triclinic SbO(SO4) (P-1) was studied in r2SCAN, where its high-frequency dielectric constant ε_∞ equals 3.85, its ionic dielectric constant ε_ion equals 17.3, its refraction index equals 1.96, its optical birefringence equals 0.464, its normal-incidence reflectance below the band gap equals 0.105 and its high-frequency polarizability α_∞ equals 11.2 Å³ per formula unit. tetragonal Rb4CdV5O15Cl (P4) was studied in r2SCAN, where its high-frequency dielectric constant ε_∞ equals 3.30, its ionic dielectric constant ε_ion equals 7.41, its refraction index equals 1.82, its optical birefringence equals 0.218, its normal-incidence reflectance below the band gap equals 0.084 and its high-frequency polarizability α_∞ equals 48.2 Å³ per formula unit. Within HSE06, triclinic Ca2PbSi3O9 (P-1) is found to have a high-frequency dielectric constant ε_∞ of 3.03, a refraction index of 1.74, an optical birefringence of 0.068, a normal-incidence reflectance below the band gap of 0.073 and a high-frequency polarizability α_∞ of 19.0 Å³ per formula unit. triclinic MgV4O10 (P-1) was studied in r2SCAN+U and HSE06, where its high-frequency dielectric constant ε_∞ equals 3.68, its ionic dielectric constant ε_ion equals 4.22, its refraction index equals 1.92, its optical birefringence equals 0.325, its normal-incidence reflectance below the band gap equals 0.099 and its high-frequency polarizability α_∞ equals 22.8 Å³ per formula unit. Within HSE06, monoclinic Ag2PdP2O7 (C2/c) is found to have a high-frequency dielectric constant ε_∞ of 3.27, a refraction index of 1.81, an optical birefringence of 0.046, a normal-incidence reflectance below the band gap of 0.083 and a high-frequency polarizability α_∞ of 17.1 Å³ per formula unit. ZnSnP2 (P-4m2) was studied in r2SCAN, where its high-frequency dielectric constant ε_∞ equals 10.7, its ionic dielectric constant ε_ion equals 2.25, its refraction index equals 3.27, its optical birefringence equals 0.027, its normal-incidence reflectance below the band gap equals 0.282 and its high-frequency polarizability α_∞ equals 16.5 Å³ per formula unit. In the lab, ZnSnP2 (sphalerite, F-43m) shows an electronic permittivity of 8.3. Within r2SCAN, monoclinic La4Ga2O9 (P21/c) is found to have a high-frequency dielectric constant ε_∞ of 3.73, an ionic dielectric constant ε_ion of 12.2, a refraction index of 1.93, an optical birefringence of 0.020, a normal-incidence reflectance below the band gap of 0.101 and a high-frequency polarizability α_∞ of 27.9 Å³ per formula unit. K2MoCl6 (C2/m) was studied in HSE06, where its high-frequency dielectric constant ε_∞ equals 3.19, its refraction index equals 1.79, its optical birefringence equals 0.039, its normal-incidence reflectance below the band gap equals 0.080 and its high-frequency polarizability α_∞ equals 23.6 Å³ per formula unit. Within HSE06, Dy(H2PO2)3 (C2/m) is found to have a high-frequency dielectric constant ε_∞ of 2.50, a refraction index of 1.58, an optical birefringence of 0.049, a normal-incidence reflectance below the band gap of 0.051 and a high-frequency polarizability α_∞ of 15.8 Å³ per formula unit. monoclinic Mn(H2PO4)2·2H2O (P21/c) was studied in HSE06, where its high-frequency dielectric constant ε_∞ equals 2.41, its refraction index equals 1.55, its optical birefringence equals 0.069, its normal-incidence reflectance below the band gap equals 0.047 and its high-frequency polarizability α_∞ equals 14.6 Å³ per formula unit. Within HSE06, orthorhombic Ag2BiO3 (Pnn2) is found to have a high-frequency dielectric constant ε_∞ of 6.83, a refraction index of 2.61, an optical birefringence of 0.105, a normal-incidence reflectance below the band gap of 0.199 and a high-frequency polarizability α_∞ of 14.4 Å³ per formula unit. Ag2VF6 (P42/mnm) was studied in HSE06, where its high-frequency dielectric constant ε_∞ equals 2.68, its refraction index equals 1.64, its optical birefringence equals 0.006, its normal-incidence reflectance below the band gap equals 0.058 and its high-frequency polarizability α_∞ equals 11.6 Å³ per formula unit. Within HSE06, GaTiF6 (P-1) is found to have a high-frequency dielectric constant ε_∞ of 2.23, a refraction index of 1.49, an optical birefringence of 0.016, a normal-incidence reflectance below the band gap of 0.039 and a high-frequency polarizability α_∞ of 6.97 Å³ per formula unit. triclinic Ag3AuF12 (P-1) was studied in PBEsol+U, where its high-frequency dielectric constant ε_∞ equals 5.05, its ionic dielectric constant ε_ion equals 2.22, its refraction index equals 2.25, its optical birefringence equals 0.606, its normal-incidence reflectance below the band gap equals 0.147 and its high-frequency polarizability α_∞ equals 32.0 Å³ per formula unit. Within r2SCAN and r2SCAN+rVV10, rhombohedral BaSrS2 (R-3m) is found to have a high-frequency dielectric constant ε_∞ of 4.39, an ionic dielectric constant ε_ion of 7.05, a refraction index of 2.09, an optical birefringence of 0.004, a normal-incidence reflectance below the band gap of 0.125 and a high-frequency polarizability α_∞ of 15.1 Å³ per formula unit. Within HSE06, monoclinic Na2Cu2TeO6 (C2/m) is found to have a high-frequency dielectric constant ε_∞ of 3.31, a refraction index of 1.82, an optical birefringence of 0.394, a normal-incidence reflectance below the band gap of 0.084 and a high-frequency polarizability α_∞ of 14.0 Å³ per formula unit. Within HSE06, Ba4Cr2WMoO12 (R-3m) is found to have a high-frequency dielectric constant ε_∞ of 5.46, a refraction index of 2.34, an optical birefringence of 0.001, a normal-incidence reflectance below the band gap of 0.161 and a high-frequency polarizability α_∞ of 37.1 Å³ per formula unit. Within HSE06, kuksite (Pb3Zn3(TeO6)(PO4)2) is found to have a high-frequency dielectric constant ε_∞ of 3.53, a refraction index of 1.88, an optical birefringence of 0.020, a normal-incidence reflectance below the band gap of 0.093 and a high-frequency polarizability α_∞ of 34.7 Å³ per formula unit. In experiments on Pb3Zn3(TeO6)(PO4)2 (kuksite, Cmmm), the refractive index is 1.971 (at 589 nm, least principal value). Within r2SCAN, monoclinic WO2(SeO3) (Cc) is found to have a high-frequency dielectric constant ε_∞ of 4.42, an ionic dielectric constant ε_ion of 25.4, a refraction index of 2.10, an optical birefringence of 0.330, a normal-incidence reflectance below the band gap of 0.126 and a high-frequency polarizability α_∞ of 12.4 Å³ per formula unit. Y2ScIn3Se6 (C2/m) was studied in r2SCAN and r2SCAN+rVV10, where its high-frequency dielectric constant ε_∞ equals 9.28, its ionic dielectric constant ε_ion equals 24.4, its refraction index equals 3.05, its optical birefringence equals 0.282, its normal-incidence reflectance below the band gap equals 0.256 and its high-frequency polarizability α_∞ equals 56.8 Å³ per formula unit. Within HSE06, orthorhombic AgTaO3 (Cmcm) is found to have a high-frequency dielectric constant ε_∞ of 5.33, a refraction index of 2.31, an optical birefringence of 0.010, a normal-incidence reflectance below the band gap of 0.156 and a high-frequency polarizability α_∞ of 8.54 Å³ per formula unit. Within HSE06, orthorhombic potassium pentafluoroantimonate(III) (Cmcm) is found to have a high-frequency dielectric constant ε_∞ of 2.24, a refraction index of 1.50, an optical birefringence of 0.059, a normal-incidence reflectance below the band gap of 0.040 and a high-frequency polarizability α_∞ of 9.46 Å³ per formula unit. Th2N2S (P-3m1) was studied in HSE06, where its high-frequency dielectric constant ε_∞ equals 6.67, its refraction index equals 2.58, its optical birefringence equals 0.002, its normal-incidence reflectance below the band gap equals 0.195 and its high-frequency polarizability α_∞ equals 15.2 Å³ per formula unit. tetragonal actinium oxychloride (P4/nmm) was studied in HSE06, where its high-frequency dielectric constant ε_∞ equals 3.67, its refraction index equals 1.92, its optical birefringence equals 0.032, its normal-incidence reflectance below the band gap equals 0.099 and its high-frequency polarizability α_∞ equals 7.28 Å³ per formula unit. BeGeN2 (I-42d) was studied in r2SCAN, where its high-frequency dielectric constant ε_∞ equals 4.93, its ionic dielectric constant ε_ion equals 4.19, its refraction index equals 2.22, its optical birefringence equals 0.021, its normal-incidence reflectance below the band gap equals 0.143 and its high-frequency polarizability α_∞ equals 4.98 Å³ per formula unit. Within r2SCAN, tetragonal Ag3SbO4 (P4122) (remark: has imaginary modes) is found to have a high-frequency dielectric constant ε_∞ of 6.06, a refraction index of 2.46, an optical birefringence of 0.002, a normal-incidence reflectance below the band gap of 0.178, a high-frequency polarizability α_∞ of 16.7 Å³ per formula unit and a largest ω_LO among the polar modes of 633 cm^-1. Within r2SCAN, trigonal Y3Ga5HfO14 (P321) (remark: has imaginary modes) is found to have a high-frequency dielectric constant ε_∞ of 3.77, a refraction index of 1.94, an optical birefringence of 0.057, a normal-incidence reflectance below the band gap of 0.102, a high-frequency polarizability α_∞ of 32.4 Å³ per formula unit and a largest ω_LO among the polar modes of 751 cm^-1. rhombohedral Ta2Ru3Sn2 (R3m) was studied in r2SCAN, where its high-frequency dielectric constant ε_∞ equals 24.7, its ionic dielectric constant ε_ion equals 24.5, its refraction index equals 4.97, its optical birefringence equals 0.159, its normal-incidence reflectance below the band gap equals 0.442 and its high-frequency polarizability α_∞ equals 25.9 Å³ per formula unit. Within r2SCAN and r2SCAN+rVV10, cubic Sr2AuSb (Fm-3m) is found to have a high-frequency dielectric constant ε_∞ of 18.6, an ionic dielectric constant ε_ion of 10.5, a refraction index of 4.31, an optical birefringence of 0.000, a normal-incidence reflectance below the band gap of 0.389 and a high-frequency polarizability α_∞ of 24.5 Å³ per formula unit. Within HSE06, CaLa2HfO6 (P21/c) is found to have a high-frequency dielectric constant ε_∞ of 3.99, a refraction index of 2.00, an optical birefringence of 0.053, a normal-incidence reflectance below the band gap of 0.111 and a high-frequency polarizability α_∞ of 17.3 Å³ per formula unit. Within HSE06, tetragonal Mn2GeTe2F2 (P-4m2) is found to have a high-frequency dielectric constant ε_∞ of 10.3, a refraction index of 3.21, an optical birefringence of 0.617, a normal-incidence reflectance below the band gap of 0.275 and a high-frequency polarizability α_∞ of 25.6 Å³ per formula unit. Rb2LiDyBr6 (Fm-3m) was studied in r2SCAN and r2SCAN+rVV10 (remark: has imaginary modes), where its high-frequency dielectric constant ε_∞ equals 3.08, its refraction index equals 1.76, its optical birefringence equals 0.000, its normal-incidence reflectance below the band gap equals 0.075, its high-frequency polarizability α_∞ equals 31.2 Å³ per formula unit and its largest ω_LO among the polar modes equals 269 cm^-1.